Simulation summary

Compound, Symmetry, Method, Remark, E_form [eV per atom]
C2H5N3S3, "Cc, No. 9", OFR2, doubtful: it includes the strain energy of another functional's geometry, 0.01
Pb2SnS3, Pmmn, AM05, doubtful, -0.54